DFT results

* triclinic Li2FeWO6 (lithium iron tungsten oxide) (#1): r2SCAN+U ΔEf -1.97 eV per atom